Computed values

orthorhombic tridymite (SiO2) (C2221) by HSE06+BSE => binding energy of the lowest zero-momentum exciton 1.364 eV, 589 nm refractive index with excitonic contributions included 1.540; vs measured: SiO2 (quartz): refractive index = 1.544 (at 589 nm, single tabulated index); SiO2 (α-quartz, P3121): exciton binding energy = 0.6 eV (single crystal, approximate, absorption edge minus first exciton peak)
Si3Te4 (R-3m) by rVV10 (remark: doubtful) => electronic density of states near the Fermi level (within about 0.2 eV) 0.495 states/eV per atom
Al1 Ba2 O6 Ta1 (P4/mmm) by r2SCAN => a-axis length 4.007 Å, unit cell dimension c 8.016 Å, crystal density 7.465 g/cm³, ⟨d_NN⟩ 2.134 Å
K2N3I (P4/mbm) by PBEsol => cell volume per atom 23.1 Å3/atom
Al1 Ge1 Te3 (C2/m) by r2SCAN+rVV10 => hole conductivity effective mass (directional harmonic mean) 0.337 m₀, highest zone-center phonon frequency of the computed cell 296.1 cm-1
Ga4CN2O (I-42m) by r2SCAN => lowest ω_opt(Γ) (< 0 if imaginary) 170.2 cm-1, directionally averaged lattice thermal conductivity κ_L at 300 K 50.19 W/m·K, κ_L perpendicular to c at 300 K 49.69 W/m·K, κ_ph ∥ c at 300 K 51.20 W/m·K, direction-averaged lattice contribution to the thermal conductivity at 300 K with every element isotopically pure 51.95 W/m·K
Ag1 Al2 Y1 Zn1 (I4mm), cell parameters taken from YCuZnAl2 by HSE06 => calculated band gap 0.00 eV
Ga1 Hf1 Zn1 (Imma), cell parameters taken from HfGaAl by PBEsol => electronic density of states near the Fermi level (within about 0.2 eV) 0.564 states/eV per atom, direction-averaged ω_p 3.746 eV, direction-averaged ρλ 14.81 10⁻¹⁶ Ω m²
Co3 Pd1 Si4 (R3) by r2SCAN => intrinsic resistivity at 300 K 37.3 micro-ohm cm
Ba1 Bi2 S5 Sr1 (Cm) by AM05 => formation energy per atom -1.14 eV atom⁻¹
Cu1 Rh2 Ti3 (Cmmm) by PBEsol => lowest ω_opt(Γ) (< 0 if imaginary) -79.91 cm-1
O1 Sn1 (P63mc) by rVV10 => lowest ω_opt(Γ) (< 0 if imaginary) 28.66 cm-1
Li1 Pt1 Sc1 Sn1 (F-43m) by PBEsol => elastic constant C44 95.19 GPa, Poisson's ratio (Voigt–Reuss–Hill average) 0.269, speed of sound (longitudinal, polycrystalline) 4.726 km/s, transverse elastic wave velocity in the polycrystal 2.657 km/s, Debye temperature from elastic wave velocities 344.3 K
Cd1 O5 Si1 Sn1 (C2/c) by r2SCAN => cell volume per atom 12.2 Å3/atom
ordered AuAlSe0.5S1.5 (P1) by PBEsol => formation energy per atom -0.66 eV atom⁻¹
chalcopyrite MgSiN2 (I-42d) by PET-OMat-S (machine-learned potential) => cell volume per atom 10.8 Å3/atom